First-principles data

TaMoReSe6 (Cm), sheet, 1 layer by rVV10 → electron affinity 4.28 eV
CaZn (R-3m) by LDA (remark: doubtful: it includes the strain energy of another functional's geometry) → formation enthalpy -0.18 eV/atom
Y3IrPdAgIn3 (P3), Mg substituting for In, 1 in 9 by r2SCAN → electronic DOS in a window of about ±0.4 eV centered on the Fermi energy 0.525 states/eV per atom
Rb₂NaRhBr₆, slab model of the (101̄0) surface, about 13 Å thick (on the ordered crystal's own axes), with Tl for the outermost Rb by r2SCAN → valence band maximum below the vacuum level 6.17 eV
ordered ScTe₀.₅Se₀.₅(112̄0) slab (P6̄m2, No. 187), 5.8 Å film by PBEsol → work function φ 3.28 eV
Ti₆SnSb₂(101̄0) slab (P6̄2m, No. 189), 12.4 Å film by LDA (remark: doubtful: it includes the strain energy of another functional's geometry) → γ_surf 1.84 J/m2
Sc₂V₂AsP₃O₁₆ (Cm, No. 8) by PBEsol → mean atomic volume 11.4 Å3/atom
Pt₂PTe₃ (P3̄m1, No. 164) by HSE12 → theoretical bandgap energy 0.00 eV